Nb<sub>4</sub>B<sub>7</sub>C [P-6m2, hexagonal] was studied in GGA-PBEsol, where its electronic density of states near the Fermi level (within about 0.4 eV) equals 0.195 states/eV per atom, its polycrystalline shear modulus in the Voigt-Reuss-Hill approximation equals 207.6 GPa, its VRH-averaged elastic modulus E equals 502.3 GPa, its maximum zone-centre phonon frequency ω<sub>max</sub> of the modelled cell equals 909.7 cm^-1, its Poisson's ratio from the Hill-averaged bulk and shear moduli equals 0.210 and its longitudinal wave speed c<sub>L</sub> in a polycrystal equals 9.208 km s⁻¹.

Y substituting for Sb in rhombohedral Sb [R-3m] (1.85% Y) was studied in HSE, where its electronic density of states near the Fermi level (within about 0.4 eV) equals 0.116 states/eV per atom.

An Ir dopant on a W site (Ir<sub>W</sub>) in WAs<sub>2</sub> [C2/m, monoclinic] (1 of 12 replaced) was studied in rev-vdW-DF2, where its electronic density of states near the Fermi level (within about 0.4 eV) equals 0.416 states/eV per atom.

Within HSE, a Cd dopant on a Hf site (Cd<sub>Hf</sub>) (4-fold site) in Hf<sub>3</sub>Si<sub>2</sub> [P4/mbm, tetragonal] (x_Cd = 16.7%) is found to have an electronic density of states near the Fermi level (within about 0.4 eV) of 0.311 states/eV per atom.

A Bi dopant on a P site (Bi<sub>P</sub>) (site 3 of 5) in ordered NbAs<sub>0.125</sub>P<sub>0.875</sub> [Amm2, orthorhombic] (1 of 14 replaced) was studied in HSE, where its electronic density of states near the Fermi level (within about 0.4 eV) equals 0.171 states/eV per atom.

A N dopant on an O site (N<sub>O</sub>) (site 4 of 8) in Ti<sub>4</sub>LaCa<sub>3</sub>O<sub>12</sub> [Pm, monoclinic] (1 of 24 replaced) was studied in GGA-PBEsol, where its electronic density of states near the Fermi level (within about 0.4 eV) equals 0.160 states/eV per atom.

Within OFR2, a vanadium dopant on a Ti site in NbTiSi<sub>2</sub>As<sub>2</sub> [P4mm, tetragonal] (1 of 4 replaced) is found to have an electronic density of states near the Fermi level (within about 0.4 eV) of 0.298 states/eV per atom.

Within HSE, a neutral Se-on-Sn antisite defect (Se<sub>Sn</sub>) (next to 4 Se and 2 Te) in Sn<sub>3</sub>TeSe<sub>3</sub> [P2<sub>1</sub>/m, monoclinic] (28-atom simulation cell) is found to have an electronic density of states near the Fermi level (within about 0.4 eV) of 0.323 states/eV per atom.

Within HSE12s, a Cu dopant on a Pd site (Cu<sub>Pd</sub>) (next to 2 Fe, 4 Pd and 6 Pt) in Pd<sub>5</sub>Pt<sub>5</sub>Fe<sub>2</sub> [C2/m, monoclinic] (1 of 15 replaced) is found to have an electronic density of states near the Fermi level (within about 0.4 eV) of 0.385 states/eV per atom, a spin polarization near E<sub>F</sub> of -38.22 %, a net magnetic moment of the simulation cell (spin only) of 34.02 Bohr magnetons and a maximum local spin moment of 3.971 Bohr magnetons.

A Ba dopant on a Sr site (Ba<sub>Sr</sub>) in Hg<sub>3</sub>Sr [P6<sub>3</sub>/mmc, hexagonal] (x_Ba = 16.7%) was studied in GGA-PBEsol, where its electronic density of states near the Fermi level (within about 0.4 eV) equals 0.530 states/eV per atom.

Within BEEF-vdW, a Sc dopant on a Hf site (Sc<sub>Hf</sub>) (site 4 of 4) in ordered Hf<sub>0.875</sub>Ti<sub>0.125</sub>C [C2/m, monoclinic] (x_Sc = 14.3%) is found to have an electronic density of states near the Fermi level (within about 0.4 eV) of 0.208 states/eV per atom.

TaFePt2 [P4/mmm] was studied in OFR2, where its electronic density of states near the Fermi level (within about 0.4 eV) equals 0.551 states/eV per atom, its spin polarization near E<sub>F</sub> equals -28.20 % and its maximum local spin moment equals 1.502 Bohr magnetons.

A Sn dopant on an Al site (Sn<sub>Al</sub>) (site 1 of 5) in Al<sub>5</sub>InP<sub>4</sub>Sb<sub>2</sub> [P3m1, trigonal] (1 of 15 replaced) was studied in optB88-vdW, where its electronic density of states near the Fermi level (within about 0.4 eV) equals 0.118 states/eV per atom.

A Se dopant on an As site (Se<sub>As</sub>) in ordered ScAs<sub>0.25</sub>Sb<sub>0.75</sub> [Cmmm, orthorhombic] (1 of 4 replaced) was studied in HSE12, where its electronic density of states near the Fermi level (within about 0.4 eV) equals 0.128 states/eV per atom.

Within r²SCAN+SOC, a Mo dopant on a Ti site (Mo<sub>Ti</sub>) in GaTi<sub>2</sub>C MAX phase [P6<sub>3</sub>/mmc, hexagonal] (1 of 16 replaced) is found to have an electronic density of states near the Fermi level (within about 0.4 eV) of 0.359 states/eV per atom.

Within rev-vdW-DF2, a neutral Ti-on-W antisite defect (Ti<sub>W</sub>) (site 1 of 3) in W<sub>5</sub>Ta<sub>6</sub>Ti [Immm, orthorhombic] (24-atom simulation cell) is found to have an electronic density of states near the Fermi level (within about 0.4 eV) of 0.987 states/eV per atom.

Ti4Nb4Zn [I4/mmm] was studied in GGA-PBEsol, where its electronic density of states near the Fermi level (within about 0.4 eV) equals 1.238 states/eV per atom.

In<sub>3</sub>Ru [Pnma, orthorhombic] was studied in HSE, where its electronic density of states near the Fermi level (within about 0.4 eV) equals 0.269 states/eV per atom.

A neutral Rh-site vacancy (V<sub>Rh</sub>) (site 2 of 2) in ZnRh<sub>2</sub>Ir [I-4m2, tetragonal] (32-atom simulation cell) was studied in r²SCAN, where its electronic density of states near the Fermi level (within about 0.4 eV) equals 0.862 states/eV per atom.

Co<sub>3</sub>FeSi<sub>4</sub> [R3, rhombohedral] was studied in r²SCAN+rVV10, where its electronic density of states near the Fermi level (within about 0.4 eV) equals 0.420 states/eV per atom, its spin polarization near E<sub>F</sub> equals -41.93 % and its maximum local spin moment equals 0.832 Bohr magnetons.

Ag5Pb2O6 [P-31m] was studied in r²SCAN, where its electronic density of states near the Fermi level (within about 0.4 eV) equals 0.102 states/eV per atom.

Within GGA-PBEsol, a Be dopant on an O site (Be<sub>O</sub>) (site 1 of 2) in Ni<sub>4</sub>BaO<sub>8</sub> [R-3m, rhombohedral] (1 of 16 replaced) (remark: doubtful: the cell isn't fully relaxed) is found to have an electronic density of states near the Fermi level (within about 0.4 eV) of 0.434 states/eV per atom, a spin polarization near E<sub>F</sub> of 36.37 %, a net magnetic moment of the simulation cell (spin only) of 6.206 Bohr magnetons and a maximum local spin moment of 1.494 Bohr magnetons.

Within GGA-PBEsol, an In dopant on a Ge site (In<sub>Ge</sub>) in Rh<sub>3</sub>La<sub>2</sub>Ge [R-3m, rhombohedral] (1 of 4 replaced) is found to have an electronic density of states near the Fermi level (within about 0.4 eV) of 0.527 states/eV per atom.

Within GGA-PBEsol, BaMgPt2In [I-4m2] is found to have an electronic density of states near the Fermi level (within about 0.4 eV) of 0.470 states/eV per atom.

Within rMS-RPBEl, a neutral Ni-on-Ge antisite defect (Ni<sub>Ge</sub>) (4-fold site) in CuNi<sub>4</sub>Ca<sub>2</sub>Ge<sub>3</sub> [P-4m2, tetragonal] (30-atom simulation cell) is found to have an electronic density of states near the Fermi level (within about 0.4 eV) of 0.639 states/eV per atom.

Sn<sub>8</sub>NiCoPd<sub>2</sub> [I4/mmm, tetragonal] was studied in revTPSS, where its electronic density of states near the Fermi level (within about 0.4 eV) equals 0.424 states/eV per atom.

Within HSE, a Ta dopant on a Mo site (Ta<sub>Mo</sub>) (site 1 of 3) in Mo<sub>5</sub>W<sub>2</sub>C<sub>7</sub> [P-6m2, hexagonal] (x_Ta = 20%) is found to have an electronic density of states near the Fermi level (within about 0.4 eV) of 0.203 states/eV per atom.

Within r²SCAN+D3(BJ), a Bi dopant on a Sn site (Bi<sub>Sn</sub>) in Pt<sub>4</sub>SnSe<sub>10</sub> [P-3m1, trigonal] (1 of 4 replaced) is found to have an electronic density of states near the Fermi level (within about 0.4 eV) of 0.157 states/eV per atom.

Within GGA-PBEsol, GaZnNi [Pmmm, orthorhombic] is found to have an electronic density of states near the Fermi level (within about 0.4 eV) of 0.380 states/eV per atom.

Within r²SCAN, Hf3TiN2 [Amm2] is found to have an electronic density of states near the Fermi level (within about 0.4 eV) of 0.413 states/eV per atom.

Within r²SCAN, a neutral As-site vacancy (V<sub>As</sub>) in TiHfAsP [P6<sub>3</sub>mc, hexagonal] (32-atom simulation cell) is found to have an electronic density of states near the Fermi level (within about 0.4 eV) of 0.422 states/eV per atom.

Within r²SCAN, a neutral Y-site vacancy (V<sub>Y</sub>) (14-fold site) in IrY<sub>4</sub>Mg<sub>3</sub> [P4/mmm, tetragonal] (32-atom simulation cell) is found to have an electronic density of states near the Fermi level (within about 0.4 eV) of 0.771 states/eV per atom.